Simulation summary

Experiment gives BaF2 (fluorite, Fm-3m) a smallest direct gap of 11.0 eV (single crystal, Γ15-Γ1 interband transition, above exciton peak, reflection spectra). When BaF2 [P63/mmc] is calculated with r²SCAN, the calculated smallest direct gap is 6.815 eV.